With PBE, we obtain for InGaPSb [Pmm2] a Debye characteristic temperature from elastic data of 261.4 K.
Calculations on CdZnHf4O10 [Amm2] with MACE-MPA-0 (machine-learned potential) (remark: without LO-TO splitting) yield a highest-frequency Γ mode without LO–TO splitting of 654 1/cm.
With PBEsol, we obtain for Tl<sub>2</sub>ClI [Amm2] (-4.5% strain along the [100] axis, no transverse cell relaxation) a computed E<sub>g</sub> of 1.47 eV.
With PBEsol, we obtain for AlInSb<sub>2</sub> [Pmn2<sub>1</sub>] (+1.5% equibiaxial strain in (100), other strain components zero) (remark: without LO-TO splitting) a highest-frequency Γ mode without LO–TO splitting of 291 1/cm.
Calculations on fcc gold with r2SCAN yield a single-crystal elastic constant C44 of 26.12 GPa. Measurements on Au (Fm-3m) find a C44 of 42 GPa (fcc, 298 K).
With PBE+U, we obtain for MgCoSnO4 [Pnma] a lattice parameter along the a axis of 10.48 Å, a unit-cell parameter b of 6.151 Å and a unit cell dimension c of 5.276 Å.
Calculations on Mn6ZnGeC2 [P4/mmm] with LDA yield a lattice parameter along the a axis of 3.717 Å, a unit cell dimension c of 7.458 Å, a density ρ of 7.923 g/cm³ and a mean nearest-neighbor separation of 2.007 Å.
With r2SCAN, we obtain for GeSi2C2Sn [P3m1] an average DOS within approximately ±0.2 eV of the Fermi level of 0.280 states/eV per atom.
Calculations on Ag<sub>3</sub>Li<sub>3</sub>SbAs [P3m1] with PBE yield an average DOS within approximately ±0.2 eV of the Fermi level of 0.080 states/eV per atom.
With RPBE+D3, we obtain for GaP (gallium phosphide) [R-3m] an enthalpy of formation of -0.33 eV atom⁻¹. Experimentally, GaP (cubic, F-43m) has a formation enthalpy of -102.5 kJ/mol (298 K).
Calculations on L10 PtPd [P4/mmm] with rSCAN (remark: doubtful) yield an average DOS within approximately ±0.4 eV of the Fermi level of 1.509 states/eV per atom.
Calculations on a freestanding sheet of Al<sub>4</sub>TeSe<sub>2</sub>S with PBE+D3(BJ) (remark: doubtful) yield an E<sub>vac</sub> − E<sub>VBM</sub> of 5.72 eV.
Calculations on Ge2TaAsTe5 [P3m1] with r2SCAN+rVV10 yield a computed E<sub>g</sub> of 0.00 eV.
Calculations on Ba2PbTiO6 [Fm-3m] (at 5 GPa) with PET-OMat-S+D3(BJ) (machine-learned potential) yield a cell volume per atom of 13.9 Å³ per atom.
With PBEsol, we obtain for LaBiAl2O6 [I-42m] a computed E<sub>g</sub> of 2.51 eV.
Calculations on A15 V3Ge [Pm-3n] with PBEsol yield an average DOS within approximately ±0.2 eV of the Fermi level of 1.501 states/eV per atom.